Computed values

Within PBEsol, orthorhombic Rh3Cu2Ag2 (Cmcm) is found to have a density of states within about 0.4 eV of the Fermi level of 0.945 states/eV per atom, a spin polarisation near the Fermi level of -3.94 % and a largest spin moment on one atom of 0.268 μB.

W3TiS8 (P-6m2) was studied in rev-vdW-DF2, where its density of states within about 0.4 eV of the Fermi level equals 0.152 states/eV per atom.

orthorhombic Mg2Si (Pnma) (+1.6% uniaxial strain along [001], other dimensions held) was studied in vdW-DF-C09, where its density of states within about 0.4 eV of the Fermi level equals 0.231 states/eV per atom.

Within PBEsol, orthorhombic Zr3Bi2Ga (Cmcm) is found to have a density of states within about 0.4 eV of the Fermi level of 0.863 states/eV per atom, a shear modulus (Hill average) of 34.26 GPa, a Young's modulus (Hill average) of 91.86 GPa, a Poisson's ratio (Hill average) of 0.341, a longitudinal speed of sound in a polycrystal of 3.947 km/s and a transverse speed of sound in a polycrystal of 1.940 km/s.

Within TM, hexagonal Lu2AsTe (P63/mmc) is found to have a density of states within about 0.4 eV of the Fermi level of 0.383 states/eV per atom.

Ta11Cr (Cmmm) (at 4 GPa) was studied in mBEEF, where its density of states within about 0.4 eV of the Fermi level equals 1.234 states/eV per atom.

tetragonal LaCoNb2O7Br (P4/mmm) (+1.5% biaxial strain in the (001) plane) was studied in r2SCAN, where its density of states within about 0.4 eV of the Fermi level equals 0.245 states/eV per atom, its spin polarisation near the Fermi level equals -94.82 %, its largest spin moment on one atom equals 2.640 μB, its energy relative to the unstrained cell equals 4.178 meV/atom and its mean in-plane stress, positive in tension equals 3.162 GPa.

Within LDA, Fe9Co2Ni (P4/mmm) is found to have a density of states within about 0.4 eV of the Fermi level of 0.986 states/eV per atom, a spin polarisation near the Fermi level of -23.13 % and a largest spin moment on one atom of 2.520 μB.

Within r2SCAN+rVV10, tetragonal Ti2Nb2WRu3 (P4mm) (P4mm order with 33% unlike pairs) is found to have a density of states within about 0.4 eV of the Fermi level of 0.542 states/eV per atom.

CoPd2IrGe8 (C2) was studied in LDA, where its density of states within about 0.4 eV of the Fermi level equals 0.309 states/eV per atom.

orthorhombic Pd7LiCu4 (Pmm2) was studied in HSE06, where its density of states within about 0.4 eV of the Fermi level equals 0.399 states/eV per atom.

trigonal Sr3RuFe2Se9 (P-3m1) was studied in LDA, where its density of states within about 0.4 eV of the Fermi level equals 1.018 states/eV per atom, its spin polarisation near the Fermi level equals -17.17 % and its largest spin moment on one atom equals 2.288 μB.

Within r2SCAN+D3(BJ)-ATM, triclinic C6H12AgN2O8 (P-1) (+2.4% biaxial strain in the (001) plane) is found to have a density of states within about 0.4 eV of the Fermi level of 0.097 states/eV per atom.

orthorhombic La4Bi3Te (Cmmm) was studied in PBEsol, where its density of states within about 0.4 eV of the Fermi level equals 0.357 states/eV per atom and its energy relative to the I4/mmm order equals 2.347 meV/atom.

MoZrV2Se8 (P2/m) (at 1 GPa) was studied in rev-vdW-DF2, where its density of states within about 0.4 eV of the Fermi level equals 0.660 states/eV per atom, its spin polarisation near the Fermi level equals 8.60 % and its largest spin moment on one atom equals 0.677 μB.

Within revTPSS, orthorhombic Co2Ni3Si10 (Immm) (-1.2% biaxial strain in the (001) plane) is found to have a density of states within about 0.4 eV of the Fermi level of 0.163 states/eV per atom.